| crystal | system | method | remark | smallest principal static dielectric constant ε_s,min | intermediate principal component of the diagonalized static dielectric tensor | largest eigenvalue of the static dielectric tensor |
|---|---|---|---|---|---|---|
| perovskite-phase SrTiO3 with La occupying 6 of the Sr sites and Al occupying 6 of the Ti sites in 8 formula units | one quasi-random cell, stress-free, space group Ama2, pseudocubic axes a ≤ b ≤ c, single domain at 0 K and fixed strain | r2SCAN+rVV10 with PBEsol's Born charges and ε∞ | this method missed its lab check; omits the quantum motion that keeps real SrTiO3 non-polar | 28.2 | 28.7 | 34.4 |